transition-state theory on rev-vdW-DF2//r²SCAN+rVV10 predicts that the reaction [C4H7O2]* + Hf(NMe2)4 → NMe2* + [C4H7O2]Hf(NMe2)3* (Hf(NMe2)4 = tetrakis(dimethylamido)hafnium) at a full inhibitor layer of butanoic acid (bound by nPrCOOH + OH* → C4H7O2* + H2O; 5.0 per nm²) on amorphous HfO2 film surface with an areal OH density of 6.7/nm² (1.19 nm² periodic slab, gas held at 10 Pa) (remark: not checked against measurements; from a constrained structure, not a true saddle; one patch of a glass that a learned potential made; with estimated vibrations) has an Arrhenius activation energy of the reaction from the adsorbed state at 250 °C of 3.61 eV, a log10 of the forward rate constant from the adsorbed state (s⁻¹) at 250 °C of -27.3 and a log10 of the reaction probability per surface collision at 250 °C of -41.5.